Simulation summary

Nb2 O6 Sc1 in P2₁/c / r2SCAN / volume 12 Å³ per atom
Mo1 O4 W1 in P2₁/c / r2SCAN+U / volume 12 Å³ per atom